Relaxed structures from a DFT study of these cases:
- an O vacancy with added H near the interface of amorphous La2O3 on amorphous SiO2
- an O vacancy near the interface of amorphous La2O3 on amorphous SiO2

They can include metastable forms and reference structures, such as a clean host or a free molecule. Learned potentials proposed many of the starting structures, and made any amorphous part.

A periodic cell (HLa36O123Si35, charge +1), relaxed in r2SCAN:
195
Lattice="11 0 0 0 11 0 0 0 26.0342" pbc="T T T"
La 4.893 10.449 0.024
Si 1.343 3.883 0.064
O 5.712 8.093 0.261
O 0.911 8.197 0.319
La 1.323 0.844 0.454
O 7.393 10.836 0.556
O 9.952 0.443 0.8
La 8.696 2.977 0.754
O 2.719 3.343 0.818
O 0.1 3.287 0.917
La 10.31 6.441 0.874
O 3.009 10.41 1.067
La 2.785 7.061 1.361
O 6.055 3.28 1.545
O 8.763 4.992 2.163
La 7.24 9.005 2.445
O 5.381 10.58 2.419
O 0.872 6.112 2.579
O 9.523 8.368 2.612
La 6.455 5.329 2.785
O 1.279 0.886 2.926
O 8.578 2.039 2.851
O 4.102 5.78 2.915
La 10.036 0.033 3.273
La 2.751 3.869 3.273
La 6.324 1.56 3.421
O 2.656 8.298 3.395
La 3.157 10.599 3.441
O 6.395 7.51 4.021
O 3.99 2.197 4.122
La 9.681 3.925 4.151
La 0.212 7.601 4.218
O 7.888 10.303 4.363
O 6.925 4.017 4.542
O 1.029 3.685 4.813
O 10.145 1.688 5.028
La 4.01 7.186 4.956
O 0.286 9.876 4.987
O 3.606 4.963 5.594
O 10.018 5.774 5.622
La 1.308 1.516 5.652
O 6.238 1.383 5.79
O 3.054 10.621 5.93
La 7.424 8.523 6.045
O 1.814 7.381 6.142
La 5.319 3.49 6.196
La 8.435 1.008 6.397
La 1.468 5.105 6.738
O 5.276 8.175 6.859
La 1.336 9.48 7.08
O 1.564 2.73 7.648
O 8.705 3.069 7.609
O 7.408 10.308 7.627
La 4.889 10.608 7.603
O 10.544 0.236 7.818
La 8.842 5.596 7.762
O 8.874 7.915 7.787
O 6.293 4.978 8.056
O 5.04 2.034 8.33
O 10.936 5.133 8.576
O 2.811 10.194 8.67
O 2.933 5.323 8.848
La 4.863 6.763 9.01
La 10.593 2.661 9.057
La 9.268 9.815 9.128
La 7.012 3.011 9.293
La 3.157 2.859 9.393
O 5.174 9.118 9.794
O 8.831 1.381 10.094
O 8.555 4.58 10.196
La 1.197 5.976 10.405
O 0.141 8.499 10.437
O 1.103 3.563 10.724
La 2.943 9.823 10.85
O 2.654 1.207 11.039
O 6.167 6.571 11.123
O 3.204 7.266 11.081
O 4.174 3.819 11.521
O 8.565 9.852 11.475
O 6.588 2.502 11.657
La 6.409 8.847 11.651
La 8.477 1.124 12.21
La 8.022 5.357 12.158
O 4.947 10.599 12.387
Si 5.374 3.222 12.451
La 10.4 8.666 12.527
La 1.919 2.57 12.595
O 10.657 6.233 12.586
La 4.241 6.135 12.771
O 10.871 1.239 13.001
O 1.955 5.069 13.107
O 1.571 9.69 13.055
O 5.977 4.494 13.242
O 4.605 2.113 13.409
O 8.228 7.628 13.371
Si 4.768 0.505 13.686
Si 0.571 5.587 13.772
O 5.702 7.786 13.872
O 9.529 10.565 14.296
O 3.38 0.161 14.45
Si 10.63 0.804 14.541
Si 9.357 3.462 14.512
O 10.78 4.39 14.536
Si 2.087 10.177 14.49
O 6.109 0.364 14.631
Si 7.15 7.776 14.582
O 0.942 6.796 14.862
H 9.001 10.143 14.997
O 0.941 0.123 15.22
O 9.933 2.053 15.296
O 3.518 6.332 15.393
O 2.499 8.865 15.355
O 7.425 9.213 15.368
O 8.294 4.153 15.61
O 7.389 6.637 15.711
Si 2.211 7.324 15.722
Si 6.657 10.535 15.918
O 5.656 4.762 16.17
Si 7.255 5.154 16.336
Si 4.237 5.396 16.582
O 7.79 0.387 16.706
O 3.116 4.279 16.936
O 5.416 10.191 16.875
O 2.06 7.292 17.335
O 0.972 2.853 17.714
O 4.462 6.397 17.836
O 7.624 5.173 17.93
Si 8.267 1.161 18.051
O 9.879 1.316 18.117
O 7.559 2.607 18.162
Si 2.374 3.518 18.163
Si 3.305 7.402 18.391
Si 5.158 9.854 18.438
O 3.883 8.888 18.514
O 3.405 2.37 18.633
Si 10.753 2.537 18.744
O 9.766 3.821 18.895
Si 8.146 3.956 18.863
O 6.516 9.16 19.031
O 4.817 0.215 19.239
O 7.821 0.365 19.372
O 1.939 4.53 19.361
Si 3.753 1.293 19.784
O 2.838 6.921 19.832
Si 7.582 9.915 20.007
O 0.366 2.163 20.205
O 9.032 9.218 20.226
O 2.417 0.518 20.264
O 7.62 4.078 20.387
Si 2.482 5.511 20.525
O 4.395 2.14 21.012
Si 1.092 0.998 21.081
O 3.82 4.794 21.072
O 0.318 8.203 21.194
O 0.027 10.799 21.181
Si 10.241 9.403 21.319
O 6.792 10.098 21.396
O 1.466 5.918 21.73
Si 4.384 3.516 21.861
Si 7.443 3.825 21.968
Si 1.321 7.472 22.242
O 2.851 8.075 22.24
O 5.867 3.861 22.359
O 1.629 1.541 22.512
O 8.005 2.37 22.456
O 8.133 5.011 22.804
O 9.522 9.38 22.755
Si 6.283 10.084 22.895
O 4.73 9.688 23.114
O 3.493 3.321 23.204
Si 3.856 8.352 23.456
O 6.368 0.555 23.561
O 0.801 7.76 23.744
Si 2.442 2.175 23.768
O 4.905 7.184 23.817
O 7.149 9.033 23.763
Si 7.555 1.653 23.852
Si 8.731 8.695 23.958
O 8.96 7.119 24.065
Si 8.289 5.65 24.28
O 8.796 0.848 24.538
O 1.339 2.961 24.687
O 0.951 10.337 24.724
O 3.355 1.307 24.786
O 3.02 8.645 24.83
O 6.988 2.707 24.907
Si 1.314 8.819 24.931
O 6.84 5.905 25.011
O 9.21 4.862 25.298
Si 5.514 6.819 25.306
O 9.177 9.312 25.383
La 4.863 3.509 25.678
O 1.352 5.462 25.92
Si 8.828 10.842 25.86
O 4.513 5.782 26.028

A periodic cell (HLa36O123Si35, charge +3), relaxed in HSE06:
195
Lattice="11 0 0 0 11 0 0 0 26.0342" pbc="T T T"
La 4.905 10.48 0.12
O 4.772 5.821 0.266
O 5.838 8.177 0.301
La 1.357 0.928 0.383
O 0.946 8.186 0.36
O 7.443 10.892 0.642
La 8.738 3.076 0.711
O 2.736 3.427 0.743
O 9.997 0.519 0.812
O 0.145 3.368 0.818
La 10.291 6.475 0.843
O 2.983 10.516 1.118
La 2.778 7.014 1.361
O 5.95 3.227 1.525
O 8.66 4.993 2.145
O 0.869 6.083 2.547
O 9.557 8.225 2.512
La 7.323 9.02 2.451
O 5.348 10.625 2.462
La 6.214 5.345 2.693
O 8.551 2.104 2.814
O 1.327 1.193 2.899
La 2.299 3.91 3.118
La 10.1 0.263 3.241
O 3.887 5.648 3.152
La 6.386 1.605 3.288
O 2.566 8.312 3.293
La 3.029 10.574 3.443
O 6.309 7.522 3.894
La 0.269 7.687 4.077
La 9.317 4.122 4.253
O 6.727 3.963 4.409
O 8.141 10.211 4.365
O 3.398 2.582 4.701
O 0.633 10.103 4.804
O 0.781 4.041 4.927
O 10.062 1.839 4.99
La 4.045 7.396 5.011
O 6.218 1.37 5.605
La 1.243 1.82 5.569
O 9.176 6.154 5.552
O 3.466 9.899 5.822
La 7.671 8.237 5.939
La 5.184 3.427 6.123
O 1.586 7.436 6.119
La 8.37 0.936 6.312
O 3.956 5.515 6.434
O 5.543 8.025 6.822
La 1.658 5.196 6.936
La 1.435 9.617 6.895
O 7.466 10.222 7.538
O 8.679 2.966 7.646
La 5.045 10.338 7.558
O 1.588 2.733 7.657
O 10.541 0.255 7.753
La 8.811 5.556 7.865
O 8.772 7.815 8.031
O 6.402 4.817 8.073
O 5.101 1.929 8.32
O 10.953 5.024 8.584
La 4.865 6.473 8.584
O 2.785 10.736 8.578
La 10.534 2.53 8.989
O 2.788 5.567 9.02
La 9.284 9.793 9.088
La 3.047 2.022 9.305
La 6.995 2.928 9.29
O 4.862 8.895 9.665
O 8.77 1.284 10.175
O 8.587 4.568 10.248
La 1.139 5.651 10.505
O 0.19 8.791 10.454
O 1.141 3.249 10.732
La 2.498 9.555 10.665
O 6.048 6.296 11.212
O 2.641 0.858 11.29
O 8.394 9.653 11.333
O 2.83 7.301 11.439
La 6.252 8.632 11.421
O 4.06 3.686 11.668
O 6.653 2.759 11.781
La 7.921 5.287 12.109
La 8.109 0.774 12.19
O 5.739 10.805 12.395
Si 5.285 3.127 12.525
La 10.27 8.648 12.539
La 2.017 2.481 12.618
O 10.574 6.152 12.725
La 4.059 6.161 12.752
O 1.44 9.614 12.95
O 1.842 4.917 13.22
O 8.123 7.557 13.175
O 4.663 1.987 13.505
O 10.035 2.379 13.542
O 5.776 4.365 13.535
Si 5.034 0.397 13.704
O 5.642 7.723 13.78
Si 0.544 5.596 13.896
O 9.69 10.811 13.877
O 3.597 10.781 14.111
Si 2.083 10.22 14.263
Si 7.115 7.723 14.437
Si 10.505 0.993 14.535
H 5.668 4.268 14.505
O 1.114 0.596 14.611
O 6.204 0.395 14.843
Si 9.713 3.315 14.95
O 10.754 4.524 14.872
O 0.971 6.833 14.896
O 8.224 3.948 15.266
O 7.426 9.088 15.272
O 3.521 6.457 15.406
O 2.236 9.038 15.377
O 7.468 6.475 15.459
O 10.079 1.965 15.812
Si 2.193 7.459 15.752
Si 6.83 10.41 15.983
O 5.661 4.774 16.084
Si 7.319 5.057 16.183
Si 4.232 5.469 16.566
O 8.003 0.182 16.793
O 3.15 4.317 16.901
O 5.589 10.053 16.934
O 2.124 7.396 17.359
O 1.085 2.779 17.746
O 7.79 5.009 17.721
O 4.511 6.424 17.825
Si 8.418 1.025 18.12
O 7.728 2.495 18.096
Si 2.456 3.53 18.16
O 10.017 1.185 18.323
Si 3.367 7.441 18.422
Si 5.266 9.827 18.495
O 3.539 2.428 18.613
O 3.96 8.907 18.575
Si 10.88 2.474 18.802
O 9.888 3.765 18.823
Si 8.274 3.859 18.792
O 6.578 9.104 19.143
O 4.917 0.237 19.199
O 1.99 4.562 19.323
O 7.857 0.327 19.443
Si 3.86 1.316 19.747
O 2.894 6.93 19.843
Si 7.638 9.883 20.098
O 2.514 0.552 20.211
O 0.494 2.21 20.277
O 7.743 4.061 20.304
O 9.096 9.211 20.31
Si 2.517 5.52 20.52
O 4.498 2.148 20.983
O 3.844 4.781 21.045
Si 1.212 0.992 21.082
O 0.138 10.806 21.169
O 0.395 8.221 21.251
Si 10.33 9.428 21.364
O 6.819 10.101 21.459
O 1.521 5.929 21.738
Si 4.477 3.53 21.811
Si 7.537 3.868 21.906
O 5.957 3.936 22.249
Si 1.394 7.474 22.285
O 2.931 8.055 22.315
O 1.777 1.488 22.515
O 8.055 2.42 22.46
O 8.208 5.074 22.74
O 9.623 9.462 22.808
Si 6.332 10.098 22.96
O 3.632 3.311 23.183
O 4.796 9.668 23.23
O 6.416 0.586 23.59
Si 3.903 8.344 23.553
Si 2.549 2.196 23.74
O 0.873 7.767 23.786
O 7.227 9.053 23.795
Si 7.583 1.709 23.854
O 4.889 7.143 23.97
Si 8.812 8.756 23.983
O 9.058 7.178 24.064
Si 8.365 5.711 24.22
O 8.81 0.924 24.589
O 1.415 3.023 24.588
O 3.413 1.366 24.824
O 0.992 10.338 24.778
O 7.01 2.776 24.893
O 3.059 8.668 24.916
O 6.937 5.981 24.979
Si 1.357 8.823 24.98
O 9.266 4.903 25.242
Si 5.64 6.868 25.405
O 9.21 9.38 25.419
La 4.885 3.542 25.628
O 1.407 5.53 25.856
Si 8.854 10.906 25.896
Si 1.379 3.951 25.979

A periodic cell (HLa36O123Si35, charge +1), relaxed in HSE06:
195
Lattice="11 0 0 0 11 0 0 0 26.0342" pbc="T T T"
Si 1.339 3.88 0.059
La 4.891 10.412 0.103
O 5.692 8.088 0.269
O 0.966 8.159 0.353
La 1.331 0.88 0.464
O 7.411 10.804 0.618
La 8.691 2.991 0.749
O 9.977 0.398 0.841
O 2.704 3.357 0.841
O 0.089 3.266 0.879
La 10.312 6.433 0.886
O 3.005 10.491 1.111
La 2.797 6.931 1.363
O 6.109 3.241 1.547
O 8.767 4.951 2.172
La 7.267 8.938 2.453
O 5.37 10.519 2.468
O 0.89 6.054 2.578
O 9.516 8.22 2.553
O 8.616 2.036 2.839
La 6.478 5.247 2.832
O 4.106 5.663 2.93
O 1.333 0.986 2.963
La 10.072 0.058 3.29
La 2.739 3.768 3.316
La 6.379 1.459 3.412
O 2.72 8.226 3.359
La 3.072 10.533 3.467
O 6.39 7.458 4.019
O 4.209 2.315 4.128
La 9.668 3.875 4.147
La 0.227 7.558 4.161
O 7.946 10.238 4.317
O 7.056 4.058 4.624
O 0.474 9.839 4.792
O 1.028 3.614 4.882
La 4.014 7.083 4.924
O 10.102 1.635 5.06
O 3.591 4.901 5.641
O 10.059 5.732 5.614
O 6.334 1.349 5.768
La 1.221 1.5 5.791
La 7.344 8.55 6.036
O 3.05 10.745 5.965
La 5.341 3.415 6.128
O 1.809 7.319 6.061
La 8.467 0.99 6.512
La 1.437 5.101 6.738
O 5.206 8.164 6.846
La 1.385 9.42 6.984
O 8.708 3.071 7.644
La 8.818 5.558 7.638
O 7.352 10.274 7.636
La 4.861 10.595 7.644
O 10.548 10.902 7.617
O 8.743 7.836 7.735
O 1.439 2.754 7.769
O 6.303 4.963 8.109
O 5.004 2.04 8.296
O 10.894 5.237 8.595
O 2.804 9.989 8.659
O 2.919 5.431 8.848
La 4.868 6.782 8.971
La 9.282 9.679 9.084
La 10.54 2.897 9.271
La 6.992 2.996 9.266
La 3.148 2.974 9.366
O 5.167 9.126 9.806
O 8.893 1.298 9.994
O 8.645 4.42 10.261
La 1.178 6.126 10.396
O 0.033 8.421 10.475
O 1.189 3.722 10.758
La 2.96 9.866 10.85
O 2.658 1.257 10.934
O 6.211 6.561 11.075
O 3.217 7.292 11.183
O 8.488 9.787 11.388
O 4.222 3.823 11.53
O 6.604 2.437 11.627
La 6.365 8.834 11.66
La 8.495 0.997 12.103
La 7.976 5.436 12.072
Si 5.428 3.196 12.43
O 4.962 10.609 12.398
La 2.01 2.597 12.572
O 10.707 6.242 12.63
La 10.315 8.709 12.609
La 4.231 6.095 12.789
O 10.852 1.671 12.948
O 1.545 9.775 12.988
O 6.072 4.465 13.194
O 1.97 5.021 13.291
O 4.644 2.12 13.407
H 8.832 3.388 13.421
O 8.212 7.597 13.355
Si 4.799 0.512 13.702
Si 0.585 5.627 13.841
O 5.708 7.682 13.848
O 9.573 10.696 13.918
Si 10.577 0.865 14.344
O 3.387 0.182 14.423
Si 2.047 10.262 14.427
O 6.128 0.376 14.645
O 10.691 4.504 14.646
Si 7.145 7.755 14.579
Si 9.427 3.516 14.794
O 0.915 6.835 14.929
O 0.925 0.285 15.059
O 9.859 2.04 15.277
O 2.392 8.954 15.33
O 3.497 6.436 15.418
O 7.355 9.169 15.352
O 8.205 4.123 15.648
O 7.428 6.619 15.708
Si 2.182 7.42 15.749
Si 6.714 10.529 15.909
O 5.609 4.832 16.176
Si 7.202 5.183 16.38
Si 4.196 5.484 16.598
O 7.828 0.381 16.714
O 3.083 4.365 16.949
O 5.466 10.228 16.888
O 2.065 7.404 17.361
O 0.965 2.925 17.737
O 4.451 6.468 17.851
Si 8.3 1.157 18.047
O 7.595 5.165 17.958
O 9.906 1.354 18.122
O 7.582 2.603 18.161
Si 2.375 3.575 18.176
Si 3.31 7.483 18.417
Si 5.189 9.911 18.442
O 3.905 8.956 18.541
O 3.409 2.417 18.599
Si 10.76 2.572 18.769
O 9.761 3.848 18.904
Si 8.141 3.947 18.885
O 6.524 9.199 19.061
O 4.84 0.28 19.228
O 7.871 0.378 19.381
O 1.971 4.566 19.398
Si 3.768 1.352 19.76
O 2.843 6.972 19.846
Si 7.602 9.941 20.027
O 2.436 0.578 20.245
O 0.373 2.197 20.226
O 9.043 9.232 20.256
O 7.626 4.054 20.407
Si 2.506 5.564 20.55
O 4.399 2.215 20.977
Si 1.115 1.026 21.081
O 3.845 4.862 21.107
O 0.326 8.228 21.227
O 0.06 10.819 21.164
Si 10.261 9.435 21.332
O 6.812 10.151 21.41
O 1.484 5.957 21.75
Si 4.399 3.561 21.864
Si 7.458 3.822 21.992
Si 1.336 7.506 22.271
O 2.858 8.115 22.26
O 5.884 3.877 22.366
O 1.655 1.541 22.519
O 8.015 2.372 22.495
O 8.161 5.012 22.805
O 9.553 9.444 22.774
Si 6.306 10.09 22.907
O 4.755 9.697 23.12
O 3.512 3.332 23.2
Si 3.869 8.378 23.472
O 6.397 0.544 23.605
O 7.175 9.017 23.737
Si 2.468 2.188 23.77
O 4.894 7.192 23.826
O 0.832 7.784 23.776
Si 7.559 1.659 23.89
Si 8.758 8.712 23.945
O 9.014 7.138 24.01
Si 8.319 5.687 24.265
O 8.794 0.881 24.617
O 1.361 2.971 24.68
O 3.373 1.339 24.802
O 0.965 10.334 24.798
O 6.975 2.72 24.922
O 3.049 8.68 24.851
O 6.883 5.982 24.985
Si 1.346 8.82 24.98
O 9.208 4.9 25.308
Si 5.527 6.824 25.299
O 9.171 9.314 25.384
La 4.862 3.471 25.728
O 1.347 5.454 25.917
Si 8.836 10.83 25.905
O 4.562 5.749 26.014

A periodic cell (HLa36O123Si35, net moment 1 μB), relaxed in HSE06:
195
Lattice="11 0 0 0 11 0 0 0 26.0342" pbc="T T T"
Si 1.34 3.861 0.061
La 4.834 10.395 0.131
O 5.664 8.07 0.238
O 0.968 8.129 0.354
La 1.292 0.868 0.488
O 7.372 10.814 0.611
La 8.668 2.987 0.745
O 9.947 0.37 0.859
O 0.074 3.26 0.863
O 2.692 3.328 0.855
La 10.314 6.389 0.893
O 2.939 10.461 1.126
La 2.801 6.886 1.365
O 6.145 3.219 1.53
O 8.758 4.92 2.157
La 7.262 8.868 2.368
O 5.318 10.473 2.445
O 9.496 8.108 2.508
O 0.91 6.005 2.57
O 8.63 2.034 2.827
La 6.487 5.219 2.855
O 4.107 5.621 2.912
O 1.321 1.002 2.969
La 10.038 0.072 3.337
O 2.726 8.192 3.349
La 6.413 1.365 3.399
La 2.731 3.728 3.354
La 3.011 10.498 3.49
O 6.372 7.442 3.966
O 4.308 2.351 4.111
La 0.237 7.531 4.139
La 9.656 3.84 4.158
O 7.901 10.198 4.157
O 7.141 4.16 4.686
O 0.5 9.819 4.743
O 1.015 3.563 4.909
La 4.03 7.056 4.918
O 10.014 1.619 5.121
O 3.589 4.868 5.618
O 10.122 5.742 5.55
O 6.447 1.389 5.704
La 1.152 1.449 5.873
O 1.829 7.285 6.014
La 7.356 8.619 5.96
O 3.021 10.749 5.996
La 5.377 3.401 6.093
La 8.458 1.108 6.739
La 1.444 5.085 6.736
O 5.208 8.188 6.823
La 1.392 9.354 6.983
La 8.847 5.651 7.5
O 8.914 7.953 7.539
O 8.708 3.272 7.637
O 7.304 10.245 7.558
O 10.65 10.975 7.553
La 4.871 10.545 7.705
O 1.442 2.78 7.769
O 5.049 2.091 8.219
O 6.355 5.109 8.153
O 10.848 5.285 8.596
O 2.833 9.767 8.654
O 2.927 5.471 8.809
La 4.88 6.841 8.987
La 9.339 9.734 9.04
La 10.53 2.899 9.26
La 3.182 3.009 9.326
La 6.968 3.097 9.306
O 8.591 1.244 9.526
O 5.22 9.189 9.824
La 1.189 6.141 10.385
O 0.019 8.373 10.432
O 8.754 4.09 10.598
O 1.26 3.742 10.696
O 2.795 1.251 10.85
La 2.919 9.883 10.867
O 6.299 6.613 11.102
O 3.268 7.275 11.179
O 8.514 9.852 11.312
O 4.318 3.828 11.464
O 6.59 2.286 11.602
La 6.393 8.921 11.693
La 8.735 1.135 11.831
La 8.04 5.462 12.154
Si 5.475 3.132 12.39
La 2.039 2.592 12.497
O 4.814 10.51 12.513
O 10.716 6.268 12.633
La 10.306 8.793 12.553
La 4.292 6.07 12.756
O 1.524 9.794 13.005
O 10.982 1.798 13.152
O 6.145 4.394 13.157
O 1.98 5.021 13.273
O 4.611 2.114 13.368
O 8.255 7.666 13.391
H 8.837 3.353 13.457
Si 4.699 0.516 13.743
Si 0.597 5.631 13.831
O 9.506 10.823 13.808
O 5.741 7.643 13.857
Si 10.537 0.887 14.414
O 3.246 0.303 14.458
Si 1.986 10.266 14.464
Si 7.166 7.78 14.595
O 5.988 0.391 14.729
O 10.686 4.527 14.651
Si 9.445 3.508 14.814
O 0.944 6.829 14.93
O 0.78 0.123 15.169
O 2.451 8.948 15.307
O 9.834 2.049 15.385
O 3.521 6.424 15.424
O 7.326 9.204 15.357
O 8.225 4.155 15.657
O 7.458 6.651 15.735
Si 2.212 7.419 15.733
Si 6.658 10.541 15.929
O 5.635 4.849 16.188
Si 7.228 5.206 16.389
Si 4.213 5.483 16.606
O 7.787 0.394 16.717
O 5.449 10.186 16.941
O 3.106 4.357 16.97
O 2.079 7.414 17.349
O 0.978 2.893 17.741
O 4.454 6.465 17.867
Si 8.288 1.159 18.041
O 7.614 5.179 17.972
O 9.897 1.335 18.142
O 7.586 2.611 18.16
Si 2.386 3.553 18.179
Si 3.3 7.469 18.427
Si 5.181 9.883 18.492
O 3.422 2.395 18.602
O 3.893 8.938 18.61
Si 10.764 2.553 18.768
O 9.777 3.841 18.898
Si 8.157 3.949 18.881
O 6.515 9.172 19.112
O 4.844 0.261 19.269
O 7.851 0.373 19.369
O 1.965 4.527 19.41
Si 3.768 1.338 19.773
O 2.805 6.94 19.84
Si 7.599 9.948 20.041
O 2.43 0.567 20.247
O 0.368 2.183 20.233
O 9.04 9.239 20.266
O 7.644 4.044 20.404
Si 2.482 5.539 20.558
O 4.388 2.207 20.989
Si 1.114 1.016 21.089
O 3.819 4.851 21.133
O 0.301 8.212 21.236
O 0.063 10.807 21.178
Si 10.252 9.431 21.348
O 6.83 10.192 21.427
O 1.456 5.939 21.753
Si 4.394 3.552 21.879
Si 7.46 3.81 21.986
O 2.834 8.103 22.246
O 5.884 3.882 22.346
Si 1.315 7.489 22.275
O 1.663 1.528 22.523
O 7.999 2.352 22.487
O 8.169 4.998 22.793
O 9.542 9.451 22.787
Si 6.29 10.091 22.91
O 4.738 9.687 23.076
O 3.527 3.302 23.223
Si 3.851 8.377 23.452
O 6.375 0.536 23.624
O 7.154 9.002 23.723
Si 2.473 2.16 23.785
O 4.87 7.184 23.798
O 0.822 7.77 23.78
Si 7.542 1.652 23.891
Si 8.737 8.707 23.947
O 9.005 7.135 23.987
Si 8.313 5.683 24.25
O 8.777 0.878 24.622
O 1.363 2.945 24.684
O 3.367 1.301 24.816
O 3.038 8.689 24.831
O 0.932 10.316 24.807
O 6.962 2.733 24.9
O 6.872 5.986 24.95
Si 1.335 8.807 24.988
O 9.196 4.896 25.294
Si 5.507 6.807 25.268
O 9.125 9.305 25.392
La 4.856 3.444 25.764
O 1.363 5.429 25.897
Si 8.805 10.827 25.913
O 4.549 5.724 25.976

A periodic cell (HLa36O123Si35, net moment 1 μB), relaxed in HSE06:
195
Lattice="11 0 0 0 11 0 0 0 26.0342" pbc="T T T"
La 4.751 10.435 0.099
Si 1.292 3.861 0.208
O 5.669 8.095 0.181
La 1.157 0.816 0.421
O 0.942 8.117 0.358
O 7.255 10.89 0.626
La 8.57 3.011 0.746
O 9.83 0.366 0.89
La 10.194 6.458 0.935
O 0.039 3.21 0.997
O 2.696 3.482 0.994
O 2.846 10.447 1.058
O 6.209 3.305 1.431
La 2.675 6.755 1.37
O 8.723 4.956 2.168
La 7.195 8.844 2.269
O 5.204 10.512 2.431
O 9.455 8.197 2.605
O 0.7 5.928 2.654
O 1.154 0.872 2.807
O 8.579 2.087 2.887
O 4.094 5.702 2.939
La 6.572 5.075 3.142
O 2.523 8.113 3.345
La 10.006 0.103 3.392
La 6.448 1.313 3.414
La 2.826 10.414 3.399
La 3.083 3.732 3.49
La 10.104 3.885 3.906
O 6.361 7.461 3.91
O 5.213 3.245 4.016
O 7.785 10.269 4.051
La 0.26 7.581 4.234
O 1.336 3.422 4.928
La 4 7.155 4.884
O 0.603 9.92 4.899
O 10.05 1.746 5.155
O 7.656 4.616 5.177
O 3.387 0.537 5.469
O 10.499 5.581 5.481
O 3.747 5.005 5.746
O 6.413 1.482 5.789
La 7.369 8.716 5.802
La 1.157 1.315 6.027
O 1.857 7.325 6.139
La 5.691 3.71 6.294
O 5.151 8.487 6.594
La 1.541 5.015 6.748
La 8.507 1.336 6.828
La 4.908 0.06 7.134
La 8.86 5.623 7.115
O 9.166 8.019 7.097
La 1.044 9.15 7.37
O 7.345 10.415 7.378
O 10.516 10.986 7.594
O 1.361 2.757 7.87
O 8.441 3.38 8.004
O 6.383 5.457 7.988
O 5.126 2.41 8.314
O 2.98 10.149 8.34
O 10.78 5.243 8.543
La 4.985 7.175 8.653
O 2.906 5.469 8.996
La 8.882 9.622 8.969
La 3.104 2.948 9.381
La 10.371 2.926 9.447
O 6.779 8.437 9.392
La 6.816 3.841 9.675
O 0.832 8.488 9.674
O 8.757 1 9.83
La 1.079 6.088 10.227
La 2.589 9.859 10.585
O 1.158 3.706 10.74
O 2.544 1.197 10.92
O 8.829 4.003 10.863
O 4.179 7.991 10.887
O 6.431 5.915 11.24
O 8.716 9.535 11.43
O 4.245 3.717 11.519
La 6.515 8.515 11.575
La 8.352 0.891 11.95
O 6.717 2.7 11.97
O 5.954 10.825 12.293
La 1.909 2.633 12.546
La 4.357 6.107 12.501
Si 5.324 3.181 12.623
O 10.566 6.273 12.623
O 10.757 1.566 12.662
La 8.048 5 12.727
O 2.07 5.52 12.725
O 1.375 9.389 12.774
La 10.082 8.641 12.996
O 4.542 1.931 13.354
Si 5.024 0.365 13.479
O 8.082 7.453 13.497
O 3.596 10.576 13.539
O 5.661 4.436 13.564
Si 0.724 5.684 13.592
O 5.573 7.661 13.845
Si 2.136 10.055 14.021
O 9.648 10.681 14.02
Si 10.681 0.895 14.146
O 0.371 4.223 14.218
O 1.233 0.35 14.527
Si 6.953 7.688 14.658
O 0.93 6.803 14.813
O 5.869 0.318 14.857
Si 9.893 3.7 15.08
O 2.427 8.907 15.143
O 10.171 2.061 15.17
O 8.091 4.116 15.372
O 3.464 6.308 15.396
O 7.248 9.121 15.367
Si 2.212 7.378 15.633
O 7.172 6.563 15.794
Si 6.62 10.464 15.991
O 5.539 4.653 16.329
Si 7.14 5.035 16.329
H 10.278 4.267 16.382
Si 4.138 5.38 16.609
O 7.805 0.337 16.66
O 2.998 4.289 17
O 5.494 10.103 17.083
O 2.035 7.469 17.242
O 0.964 2.736 17.807
O 4.35 6.415 17.84
O 7.667 5.055 17.881
Si 8.271 1.076 18.009
O 9.876 1.246 18.138
O 7.571 2.523 18.162
Si 2.347 3.45 18.218
Si 3.205 7.431 18.379
O 3.416 2.315 18.636
Si 5.139 9.799 18.615
O 3.83 8.875 18.654
Si 10.729 2.448 18.816
Si 8.141 3.87 18.869
O 9.754 3.735 18.965
O 7.793 0.251 19.29
O 6.425 9.059 19.303
O 4.792 0.179 19.384
O 1.905 4.398 19.463
Si 3.734 1.293 19.847
O 2.625 6.871 19.752
Si 7.561 9.905 20.1
O 0.286 2.087 20.299
O 9.001 9.21 20.346
O 2.395 0.546 20.355
O 7.585 4.025 20.382
Si 2.411 5.486 20.539
O 4.343 2.204 21.039
O 3.789 4.867 21.108
Si 1.071 0.98 21.189
O 0.221 8.143 21.279
O 0.056 10.743 21.308
Si 10.208 9.385 21.434
O 6.863 10.322 21.482
O 1.413 5.878 21.761
Si 4.345 3.576 21.887
Si 7.41 3.8 21.969
O 2.773 8.07 22.205
O 5.838 3.903 22.348
Si 1.268 7.424 22.282
O 7.924 2.324 22.458
O 1.595 1.559 22.612
O 8.139 4.966 22.802
O 9.496 9.401 22.871
Si 6.219 10.135 22.911
O 4.664 9.713 22.977
O 3.461 3.362 23.234
Si 3.799 8.396 23.39
O 6.274 0.557 23.677
O 4.846 7.231 23.74
O 7.058 9.026 23.725
Si 2.442 2.214 23.842
O 0.803 7.68 23.8
Si 7.474 1.657 23.88
Si 8.622 8.698 24.001
O 8.863 7.125 24.065
Si 8.211 5.645 24.271
O 8.7 0.862 24.618
O 3.356 1.347 24.846
O 1.357 2.961 24.812
O 2.995 8.715 24.774
O 0.823 10.25 24.767
O 6.936 2.776 24.863
O 6.728 5.889 24.922
Si 1.296 8.764 24.972
Si 5.428 6.836 25.227
O 9.107 4.901 25.337
O 8.967 9.295 25.465
La 4.866 3.55 25.75
O 4.387 5.811 25.901
Si 8.689 10.847 25.935
O 1.198 5.421 25.98
